Simulation summary

crystal & space group & system & functional & remark & result & expt. \\
\hline
Rh$_3$Sn & #194 & - & rev-vdW-DF2 & - & electronic DOS in a window of about ±0.2 eV centered on the Fermi energy 0.823 states/eV per atom & - \\
BaMgTe$_2$ & #62 & - & GGA-PBEsol & - & electron band mass 0.51 mₑ & - \\
TiPtSi & P63mc & - & r²SCAN & - & electronic DOS in a window of about ±0.2 eV centered on the Fermi energy 0.315 states/eV per atom; direction-averaged ω$_p$ 1.858 eV; ħω_p,ab 2.058 eV; Drude plasma energy ħω_p along the c axis 1.375 eV; (ρλ)_avg over directions 44.97 10⁻¹⁶ Ω m²; in-plane ρ$_0$ × λ (⊥ c) 42.73 10⁻¹⁶ Ω m² & - \\
YAlI$_4$ & #12 & - & rVV10 & - & average volume per atom 40.5 A^3/atom & - \\
Pt4SSe7 & P3m1 & - & rVV10 & - & lowest ω$_{opt}$(Γ) (< 0 if imaginary) 24.35 cm-1 & - \\
VGe2 & I4/mmm & - & PET-OMat-S (machine-learned potential) & - & average volume per atom 14.9 A^3/atom & - \\
B$_5$PAsSb$_3$ & #160 & -0.75% isotropic strain within the (10$\bar{1}$0) plane & r²SCAN & without LO-TO splitting & highest phonon wavenumber at q = 0 (without LO–TO splitting) 766 cm-1 & - \\
ZrO$_2$ & #137 & +2% uniaxial strain parallel to [100] & HSE & - & calculated E$_g$ 5.62 eV & unstrained ZrO2 (tetragonal, P42/nmc): band gap 5.8 eV \\
ScPd2Sb & I4/mmm & - & PET-MAD-S 1.6 (machine-learned potential) & - & enthalpy of formation -0.88 eV/atom & - \\
IrNi & #123 & - & LDA & - & average volume per atom 12.0 A^3/atom & - \\
FeNi$_2$S$_4$ & #12 & in the FeNi$_2$Se$_4$ lattice & WC & - & electronic DOS in a window of about ±0.2 eV centered on the Fermi energy 0.684 states/eV per atom; spin polarization near E$_F$ -37.29 %; highest spin magnetic moment among all atomic sites 3.158 μ_B & - \\
P$_3$Cl & #36 & - & SevenNet-l3i5+D3(BJ) (machine-learned potential) & doubtful: it relaxed to a cell whose proportions differ from the given one's by over 8% & enthalpy of formation 0.10 eV/atom & - \\
ordered Pd$_5$Zn$_{0.5}$Cd$_{0.5}$ & #12 & - & HSE & - & average volume per atom 15.2 A^3/atom & - \\
BeCdO2 & I-42d & - & N12-SX & - & calculated E$_g$ 2.97 eV & - \\
Ni$_2$PdSn & #63 & - & HSE & - & calculated E$_g$ 0.00 eV & - \\
Heusler Rh$_2$CuSn & #225 & - & PET-OMAD-S (machine-learned potential) & - & enthalpy of formation -0.37 eV/atom & - \\
Rh$_2$PtCu$_2$Al$_3$ & #35 & - & PET-MAD-S 1.6 (machine-learned potential) & without LO-TO splitting & highest phonon wavenumber at q = 0 (without LO–TO splitting) 393 cm-1 & - \\
BaYSb & #129 & - & r²SCAN & - & C$_{33}$ 32.27 GPa; C$_{44}$ 11.93 GPa; Hill-averaged Poisson ratio 0.233; polycrystalline P-wave velocity 3.153 km s⁻¹; polycrystalline shear wave velocity 1.861 km s⁻¹; Debye temperature from elastic constants 184.9 K & - \\
CaClI & #12 & +3% strain along [001], no Poisson relaxation & r²SCAN+D3(BJ) & - & lowest ω$_{opt}$(Γ) (< 0 if imaginary) 42.94 cm-1 & - \\
ordered Mg$_{0.5}$Cd$_{0.5}$Cu & #225 & - & r²SCAN & - & C$_{44}$ 72.23 GPa; Hill-averaged Poisson ratio 0.329 & - \\
AuTeH & P-1 & - & HSE06+D3(BJ) & without LO-TO splitting & highest phonon wavenumber at q = 0 (without LO–TO splitting) 4139 cm-1 & - \\
Ti$_2$Ru$_3$Al & #123 & +3.6% isotropic strain within the (001) plane & SevenNet-l3i5 (machine-learned potential) & - & lowest ω$_{opt}$(Γ) (< 0 if imaginary) 94.11 cm-1 & - \\
LaAgN & #129 & - & HSE & - & C$_{33}$ 139.2 GPa; C$_{44}$ 46.43 GPa; Hill-averaged Poisson ratio 0.256; polycrystalline P-wave velocity 4.532 km s⁻¹; polycrystalline shear wave velocity 2.595 km s⁻¹; Debye temperature from elastic constants 322.9 K & - \\
Ca2MgVO4 & Cmmm & - & HSE & not the ground state & max. Γ phonon freq. (computed cell) 572.4 cm-1; highest spin magnetic moment among all atomic sites 2.507 μ_B; mixing enthalpy with respect to Cmmm Mg$_3$VO$_4$ and Cmmm Ca$_3$VO$_4$ 102.6 meV atom⁻¹ & - \\
Ca2OBrI & C2/m & - & SevenNet-l3i5 (machine-learned potential) & - & bulk modulus 20 GPa & - \\
Ca$_2$MgS$_3$ & #164 & - & SevenNet-0 (machine-learned potential) & - & average volume per atom 21.4 A^3/atom & - \\
Fe$_5$MoGe$_2$ & #115 & - & PET-OMat-S (machine-learned potential) & doubtful: the cell and its end members may not have kept one structure & mixing enthalpy with respect to Pm$\bar{3}$n Fe$_3$Ge and Pm$\bar{3}$n Mo$_3$Ge 92.36 meV atom⁻¹ & - \\
PbCd3TeSSe2 & #8 & - & HLE17 & - & calculated E$_g$ 1.98 eV & - \\
Na$_2$CdSTe & #156 & - & DD-r²SCANH & - & calculated E$_g$ 2.83 eV & - \\
ordered MgSe$_{0.8}$Te$_{0.2}$ & #160 & - & BEEF-vdW & - & average volume per atom 28.6 A^3/atom & - \\
MgSbO$_2$F & #11 & -1% uniaxial strain parallel to [001] & vdW-DF & - & strain-induced change in total energy 0.251 meV atom⁻¹; axial stress under uniaxial loading (tensile positive) -0.534 GPa & - \\
AgAlSeS & #9 & - & MACE-MPA-0 (machine-learned potential) & - & G$_H$ 16.99 GPa; modulus of elasticity (Hill average) 46.15 GPa; max. Γ phonon freq. (computed cell) 399.9 cm-1; Hill-averaged Poisson ratio 0.358; polycrystalline P-wave velocity 4.214 km s⁻¹; polycrystalline shear wave velocity 1.982 km s⁻¹ & - \\